r2SCAN+rVV10 run on thallium bromide (space group Cmcm) finished: Wulff-shape surface energy Σγ_hkl A_hkl/ΣA_hkl = 0.24 J m-2, surface area fraction of the dominant form on the equilibrium crystal shape = 35 %, ECS flatness = 1.07, elongation of the equilibrium morphology = 1.1, equilibrium crystal shape (ECS) sphericity Ψ = 0.92, ΔE_f (5 nm particle) = -0.882 eV atom⁻¹
r2SCAN meta-GGA run on Hf6HgZn2C4Bi (space group P21/m) finished: Wulff-shape surface energy Σγ_hkl A_hkl/ΣA_hkl = 0.75 J m-2, surface area fraction of the dominant form on the equilibrium crystal shape = 71 %, ECS flatness = 4.44, elongation of the equilibrium morphology = 1.12, equilibrium crystal shape (ECS) sphericity Ψ = 0.61, ΔE_f (5 nm particle) = -0.577 eV atom⁻¹
r2SCAN meta-GGA run on Fe4SnSb3 (space group Amm2) (remark: with most of the surface rearranged) finished: Wulff-shape surface energy Σγ_hkl A_hkl/ΣA_hkl = 0.19 J m-2, surface area fraction of the dominant form on the equilibrium crystal shape = 56 %, ECS flatness = 1.1, ΔE_f (5 nm particle) = 0.137 eV atom⁻¹
r2SCAN meta-GGA run on Ba4Bi6O19 (space group I23) (remark: with most of the surface rearranged) finished: Wulff-shape surface energy Σγ_hkl A_hkl/ΣA_hkl = 0.81 J m-2, ECS flatness = 1, elongation of the equilibrium morphology = 1, equilibrium crystal shape (ECS) sphericity Ψ = 0.95, ΔE_f (5 nm particle) = -1.507 eV atom⁻¹
DFT (PBEsol) run on NaNbO3 (space group P-1) (remark: with most of the surface rearranged) finished: Wulff-shape surface energy Σγ_hkl A_hkl/ΣA_hkl = 0.41 J m-2, surface area fraction of the dominant form on the equilibrium crystal shape = 40 %, ECS flatness = 1.48, elongation of the equilibrium morphology = 1.99, equilibrium crystal shape (ECS) sphericity Ψ = 0.81, ΔE_f (5 nm particle) = -2.454 eV atom⁻¹
r2SCAN meta-GGA run on scheelite-type lanthanum arsenate finished: Wulff-shape surface energy Σγ_hkl A_hkl/ΣA_hkl = 0.89 J m-2, surface area fraction of the dominant form on the equilibrium crystal shape = 58 %, ECS flatness = 1.18, elongation of the equilibrium morphology = 1, equilibrium crystal shape (ECS) sphericity Ψ = 0.92, ΔE_f (5 nm particle) = -2.504 eV atom⁻¹
DFT-LDA run on Y27Ge53 (space group C2) finished: Wulff-shape surface energy Σγ_hkl A_hkl/ΣA_hkl = 0.57 J m-2, surface area fraction of the dominant form on the equilibrium crystal shape = 65 %, ECS flatness = 3.43, elongation of the equilibrium morphology = 1.01, ΔE_f (5 nm particle) = -0.571 eV atom⁻¹
r2SCAN meta-GGA run on CuFSSr (space group P4/nmm) finished: Wulff-shape surface energy Σγ_hkl A_hkl/ΣA_hkl = 0.58 J m-2, surface area fraction of the dominant form on the equilibrium crystal shape = 79 %, ECS flatness = 1.17, elongation of the equilibrium morphology = 1, equilibrium crystal shape (ECS) sphericity Ψ = 0.90, ΔE_f (5 nm particle) = -2.233 eV atom⁻¹
r2SCAN meta-GGA run on dysprosium oxide (space group P3̄m1) finished: Wulff-shape surface energy Σγ_hkl A_hkl/ΣA_hkl = 1.10 J m-2, surface area fraction of the dominant form on the equilibrium crystal shape = 62 %, ECS flatness = 1.16, elongation of the equilibrium morphology = 1, equilibrium crystal shape (ECS) sphericity Ψ = 0.90, ΔE_f (5 nm particle) = -3.743 eV atom⁻¹
r2SCAN meta-GGA run on NiRu4Cu3H2 (space group P3m1) finished: Wulff-shape surface energy Σγ_hkl A_hkl/ΣA_hkl = 0.56 J m-2, surface area fraction of the dominant form on the equilibrium crystal shape = 82 %, ECS flatness = 8.21, elongation of the equilibrium morphology = 1, equilibrium crystal shape (ECS) sphericity Ψ = 0.48
r2SCAN meta-GGA run on rubidium molybdenum oxide (RbMo₂O₄) (space group P1̄) finished: Wulff-shape surface energy Σγ_hkl A_hkl/ΣA_hkl = 0.67 J m-2, surface area fraction of the dominant form on the equilibrium crystal shape = 47 %, ECS flatness = 2.25, elongation of the equilibrium morphology = 1.27, equilibrium crystal shape (ECS) sphericity Ψ = 0.78, ΔE_f (5 nm particle) = -1.965 eV atom⁻¹
r2SCAN meta-GGA run on sodium scandium nitride (NaSc₆N₂) (space group P3̄m1) finished: Wulff-shape surface energy Σγ_hkl A_hkl/ΣA_hkl = 0.64 J m-2, surface area fraction of the dominant form on the equilibrium crystal shape = 64 %, elongation of the equilibrium morphology = 1
r2SCAN+rVV10 run on wurtzite magnesium telluride (space group P6₃mc) finished: Wulff-shape surface energy Σγ_hkl A_hkl/ΣA_hkl = 0.49 J m-2, ECS flatness = 1, ΔE_f (5 nm particle) = -0.898 eV atom⁻¹
r2SCAN meta-GGA run on Co-Ir compound CoIr₃ (space group I4/mmm) finished: Wulff-shape surface energy Σγ_hkl A_hkl/ΣA_hkl = 2.54 J m-2, ECS flatness = 1, elongation of the equilibrium morphology = 1.01, equilibrium crystal shape (ECS) sphericity Ψ = 0.92, ΔE_f (5 nm particle) = 0.284 eV atom⁻¹
r2SCAN meta-GGA run on Zr5In4 (space group P4/mmm) finished: Wulff-shape surface energy Σγ_hkl A_hkl/ΣA_hkl = 1.36 J m-2, surface area fraction of the dominant form on the equilibrium crystal shape = 55 %, ECS flatness = 1, elongation of the equilibrium morphology = 1.19, equilibrium crystal shape (ECS) sphericity Ψ = 0.92, ΔE_f (5 nm particle) = -0.141 eV atom⁻¹
r2SCAN meta-GGA run on B₄CsO₆ (space group R3̄) finished: Wulff-shape surface energy Σγ_hkl A_hkl/ΣA_hkl = 0.21 J m-2, surface area fraction of the dominant form on the equilibrium crystal shape = 74 %, ECS flatness = 2.8, elongation of the equilibrium morphology = 1, equilibrium crystal shape (ECS) sphericity Ψ = 0.69, ΔE_f (5 nm particle) = -2.410 eV atom⁻¹
r2SCAN+rVV10 run on CsZr4N5 (space group P63/mmc) finished: Wulff-shape surface energy Σγ_hkl A_hkl/ΣA_hkl = 0.63 J m-2, surface area fraction of the dominant form on the equilibrium crystal shape = 79 %, elongation of the equilibrium morphology = 1
r2SCAN meta-GGA run on hafnium titanium oxide (HfTi₂O₆) (space group Fddd) finished: Wulff-shape surface energy Σγ_hkl A_hkl/ΣA_hkl = 0.78 J m-2, surface area fraction of the dominant form on the equilibrium crystal shape = 85 %, ECS flatness = 1.01, elongation of the equilibrium morphology = 1.2, equilibrium crystal shape (ECS) sphericity Ψ = 0.88, ΔE_f (5 nm particle) = -3.367 eV atom⁻¹
r2SCAN meta-GGA run on potassium thorium oxide (K₂Th₂O₅) (space group C2/m) finished: Wulff-shape surface energy Σγ_hkl A_hkl/ΣA_hkl = 0.53 J m-2, surface area fraction of the dominant form on the equilibrium crystal shape = 35 %, ECS flatness = 1.87, elongation of the equilibrium morphology = 1.04, equilibrium crystal shape (ECS) sphericity Ψ = 0.83, ΔE_f (5 nm particle) = -3.068 eV atom⁻¹
r2SCAN+rVV10 run on P₃RbSi₅ (space group Pmmn) finished: Wulff-shape surface energy Σγ_hkl A_hkl/ΣA_hkl = 0.68 J m-2, surface area fraction of the dominant form on the equilibrium crystal shape = 50 %, ECS flatness = 2.02, elongation of the equilibrium morphology = 1.19, equilibrium crystal shape (ECS) sphericity Ψ = 0.82, ΔE_f (5 nm particle) = -0.142 eV atom⁻¹
r2SCAN+rVV10 run on MgIn9 (space group P2/m) (remark: with most of the surface rearranged) finished: Wulff-shape surface energy Σγ_hkl A_hkl/ΣA_hkl = 0.58 J m-2, surface area fraction of the dominant form on the equilibrium crystal shape = 20 %, ECS flatness = 1.09, elongation of the equilibrium morphology = 1.17, equilibrium crystal shape (ECS) sphericity Ψ = 0.93, ΔE_f (5 nm particle) = 0.085 eV atom⁻¹
r2SCAN meta-GGA run on barium iridium oxide (Ba₃IrO₆) (space group P2₁/c) finished: Wulff-shape surface energy Σγ_hkl A_hkl/ΣA_hkl = 0.84 J m-2, surface area fraction of the dominant form on the equilibrium crystal shape = 24 %, ECS flatness = 1.01, elongation of the equilibrium morphology = 1.06, equilibrium crystal shape (ECS) sphericity Ψ = 0.95, ΔE_f (5 nm particle) = -2.115 eV atom⁻¹
r2SCAN meta-GGA run on beta-silicon triboride finished: Wulff-shape surface energy Σγ_hkl A_hkl/ΣA_hkl = 2.19 J m-2, surface area fraction of the dominant form on the equilibrium crystal shape = 25 %, ECS flatness = 1.02, elongation of the equilibrium morphology = 1.1, equilibrium crystal shape (ECS) sphericity Ψ = 0.95, ΔE_f (5 nm particle) = 0.133 eV atom⁻¹
r2SCAN meta-GGA run on Bi2O3 (space group P-421c) finished: Wulff-shape surface energy Σγ_hkl A_hkl/ΣA_hkl = 0.38 J m-2, surface area fraction of the dominant form on the equilibrium crystal shape = 53 %, ECS flatness = 1.12, elongation of the equilibrium morphology = 1, equilibrium crystal shape (ECS) sphericity Ψ = 0.93, ΔE_f (5 nm particle) = -1.222 eV atom⁻¹